HSE06+D3(BJ) gives C13H10N4O5 [C2] a theoretical VBM–CBM gap of 2.87 eV.
r2SCAN meta-GGA predicts that γ-lead tetragermanate has a theoretical VBM–CBM gap of 4.34 eV.
r2SCAN meta-GGA predicts that BeCu2PbSe4 [Fmm2] has a theoretical VBM–CBM gap of 0.00 eV.
evGW0@r2SCAN gives CuRbF6 [R-3, rhombohedral] a theoretical VBM–CBM gap of 4.91 eV.
HSE06 hybrid DFT gives Cd3GeO [Pm-3m, cubic] (lattice fixed to that of Ca3GeO) a theoretical VBM–CBM gap of 0.00 eV.
HSE06 hybrid DFT predicts that NaLi2AcBi2 [P-3m1] has a theoretical VBM–CBM gap of 0.72 eV.
rVV10+SOC predicts that NdHI2 [R3m, rhombohedral] (remark: not the ground state) has a theoretical VBM–CBM gap of 0.34 eV.
evGW0@PBEsol predicts that CdGeCl4 [C2/m, monoclinic] has a theoretical VBM–CBM gap of 4.59 eV.
DFT-LDA gives PtCo2Ti3Si3 [Cm, monoclinic] a theoretical VBM–CBM gap of 0.00 eV.
BLYP gives CrHf4N4 [I4/m, tetragonal] a theoretical VBM–CBM gap of 0.00 eV.
HSE06+D3 predicts that NO2 [P-1] (at 6 GPa) has a theoretical VBM–CBM gap of 3.80 eV.
When unstrained La2O3 (hexagonal, P-3m1) is measured, the band gap is 5.8 eV. HSE06 hybrid DFT predicts that A-lanthana ([0001]–[1-100] shear strain: +3.6%) has a theoretical VBM–CBM gap of 5.28 eV.